DFT results

Crystal  Space group  Method  V/N [Å^3/atom]
Co2 Li4 Mn1 P4 V1  I-42m, #121  SevenNet-l3i5 (machine-learned potential)  13.8